Calculated properties

We ran PET-OMat-S (machine-learned potential) on a Vac_Mg^0 center (site 1 of 2) in ordered Mg0.75Zn0.25Se in R-3m (32 atoms per supercell, pure elements as reference) and found that its defect formation energy is 3.65 eV.

When a Vac_S^0 center in ordered ZnS0.5Se0.5 in R3m (28 atoms per supercell, pure elements as reference) is calculated with PBE+D4 (remark: doubtful: it includes the strain energy of another functional's geometry), the defect formation energy is 3.79 eV.

We ran MACE-MPA-0 (machine-learned potential) on a Vac_Ti^0 center in 1T-TiSe2 (27-site supercell, μ_Se at the Se-rich limit) (remark: doubtful: it includes the strain energy of another functional's geometry) and found that its defect formation energy is 1.84 eV.

We ran MACE-MPA-0+D3(BJ) (machine-learned potential) on a neutral Se interstitial in ZrSn3S3Se5 in Pm (24-atom cell, from the pure elements) and found that its defect formation energy is 1.04 eV.

When a neutral Nb interstitial in NbSi2C3 in P3m1 (24-atom cell, from the pure elements) is calculated with revPBE (remark: doubtful: it includes the strain energy of another functional's geometry), the defect formation energy is 5.10 eV.

We ran SevenNet-0 (machine-learned potential) on a Si_Ge^0 center in Si2CGe in R3m (28 atoms per supercell, pure elements as reference) and found that its defect formation energy is -0.58 eV.

We ran PET-OMat-S (machine-learned potential) on a Vac_N^0 center (site 1 of 2) in Hf4N3 in I4/mmm (35-site supercell, μ_Hf at the Hf-rich limit) and found that its defect formation energy is -0.10 eV.

When a neutral K vacancy (site 1 of 2) in K2O6BrCl in R3m (70-atom cell, from the pure elements) is calculated with PBEsol, the defect formation energy is 5.16 eV.

We ran PET-OMat-S+D3(BJ) (machine-learned potential) on a Ge_Si^0 center (site 9 of 9) in ordered Si2.25Ge0.75N4 in P1 (28 atoms per supercell, pure elements as reference) and found that its defect formation energy is 2.59 eV.

When a Vac_Se^0 center in orthorhombic GeSe (32-site supercell, μ_Se at the Se-rich limit) is calculated with rev-vdW-DF2, the defect formation energy is 2.12 eV.

We ran LDA on a Ge_Te^0 center (next to 6 Ge) in ScGe2SbTe5 in P3m1 (36 atoms per supercell, pure elements as reference) (remark: doubtful: it includes the strain energy of another functional's geometry) and found that its defect formation energy is 1.90 eV.

When a neutral B interstitial in Ni2TlS2 in I4/mmm (25-atom cell, from the pure elements) is calculated with PBEsol, the defect formation energy is 0.82 eV.